Crystal; Case; Functional; Remark; Integrated IR absorption intensity per cell, polarised along the surface normal [km/mol]
otherwise H-saturated Si(110) surface; "band of the bend of SiH bonded to three Si (mixed with the bend of SiH bonded to Ge and two Si; one mode per cell) beside the reacting site before the step SiH2Cl2(g) → SiHCl2* + H* (at two bonded surface atoms (bare Ge and bare Ge)), 1.3 nm² supercell"; PBEsol; not checked against measurements; 0.0
one-third dissociated H₂S monolayer on zinc-blende ZnS(110) (one molecule per surface Zn, fragments SH and H); "band of the rock of SH2 bonded to Zn (mixed with the wag of SH2 bonded to Zn; 2 modes per cell) at the reacting site after the step S-H* + SiMe3(NMe2) → S-SiMe3* + HNMe2, 1.2 nm² supercell"; rev-vdW-DF2; "not checked against measurements; the product may have lower forms"; 0.3